Computed values

## tetragonal LaRuZnB2 [I-4m2, No. 119]
r²SCAN results
resistivity ρ at 300 K: 44 μΩ-cm

## rhombohedral Hf2GaZn3 [R-3m, No. 166]
PBEsol results
resistivity ρ at 300 K: 34 μΩ-cm

## monoclinic Zr4CN2O [P2/m, No. 10], fixed Ti4CN2O cell
r²SCAN results
resistivity ρ at 300 K: 10 μΩ-cm

## BaPt2Ni [R-3m], on the lattice of BaIr2Ni
r²SCAN results
resistivity ρ at 300 K: 16 μΩ-cm

## β-Sn [I41/amd]
r²SCAN results
resistivity ρ at 300 K: 11 μΩ-cm
measured: resistivity 11 μΩ cm (white, 298 K)

## orthorhombic Nb3Pd [Cmmm, No. 65]
PBEsol results
resistivity ρ at 300 K: 18 μΩ-cm

## cubic TiCu2Al [F-43m, No. 216]
PBEsol results
resistivity ρ at 300 K: 31 μΩ-cm

## monoclinic TaNbTiSi6 [P2, No. 3]
PBEsol results
resistivity ρ at 300 K: 14 μΩ-cm